Calculated properties

interstitial H near the interface of amorphous SiO2 on β-Ga2O3(010), 0.6 Å into the amorphous SiO2 from interface 2, bonded to 1 O at charge +1, bonded to 1 Ga at charge -1 by HSE06 (remark: one site in one model) -> spin-only total magnetic moment of the supercell, charge state +1 0.00 μB, d(H–O), shortest bond of the H atom, q = +1 1.004 Å, q_IAO(H), charge state +1 0.39 e
near-interface V_N–H defect in the Al₂SiO₅/GaN(0001) stack, d = 0.8 Å into GaN, interface 2: N-polar GaN(000-1)/Al₂SiO₅ by HSE06 (remark: one site in one model) -> spin-only total magnetic moment of the supercell, charge state +1 1 μB, d(H–Ga), shortest bond of the H atom, q = +1 1.639 Å, q_IAO(H), charge state +1 -0.10 e, highest Hirshfeld atomic spin density, on Ga, q = +1 0.20 μB
interstitial O near the a-Al₂O₃/a-InGaZn₄O₇ interface, 0.7 Å into the amorphous Al2O3 from interface 1, bonded to 1 Al + 3 Zn at charge +1, bonded to 1 Al + 1 Ga + 1 Zn at charge -2 by HSE06 (remark: one site in one model) -> spin-only total magnetic moment of the supercell, charge state -2 0.00 μB, d(O–Ga), shortest bond of the O atom, q = -2 1.779 Å, q_IAO(O), charge state -2 -0.97 e
interstitial O near the a-La₂O₃/a-SiO₂ interface, in La₂O₃ (amorphous), d = 4.4 Å from interface 1, bonded neighbours 2 La + 1 Si and 2 La + 1 Si in charge states +2 and -2, respectively by HSE06 (remark: one site in one model; the defect moves or rebonds away from this site; its depth differs with its charge) -> spin-only total magnetic moment of the supercell, charge state +2 0.00 μB, d(O–Si), shortest bond of the O atom, q = +2 1.592 Å, q_IAO(O), charge state +2 -0.88 e
O vacancy near the interface of nitrided SiO2 on 4H-SiC(11-20), interface 1, depth 2.0 Å into a-SiO₂, 2 silicon neighbors by HSE06 (remark: one site in one model) -> spin-only total magnetic moment of the supercell, charge state 0 0.00 μB, d_min(Si–Si) across the vacancy, q = 0 2.43 Å
N substituting for O near the interface of Al₂O₃ on Al₀.₂₅Ga₀.₇₅N(0001), 2.8 Å into amorphous Al₂O₃ from interface 1 (Ga face, (0001), of Al₀.₂₅Ga₀.₇₅N), site bonded to 4 Al by HSE06 (remark: one site in one model; its depth differs with its charge) -> spin-only total magnetic moment of the supercell, charge state +1 0.00 μB, d(N–O), shortest bond of the N atom, q = +1 1.437 Å, q_IAO(N), charge state +1 -0.65 e
oxygen vacancy (V_O) close to the interface of ZnO(11-20) with amorphous Al₂O₃, d = 0.8 Å from interface 2 into a-Al₂O₃, first shell 2 Al / 1 Zn by HSE06 (remark: one site in one model) -> spin-only total magnetic moment of the supercell, charge state 0 0.00 μB, closest Al···Zn approach across the vacancy at charge state 0 2.65 Å
O vacancy near the a-HfO₂/monolayer-MoS₂ interface, interface 2, depth 6.1 Å into a-HfO₂, 3 hafnium neighbors by HSE06+D3(BJ) (remark: one site in one model) -> spin-only total magnetic moment of the supercell, charge state 0 0.00 μB, d_min(Hf–Hf) across the vacancy, q = 0 3.31 Å